First-principles data

- ruthenium monosilicide (RuSi) (space group Pm-3m, No. 221), vanadium-for-Si substitution: PBEsol on r2SCAN geometries V site moment, m(V) 0.25 μ_B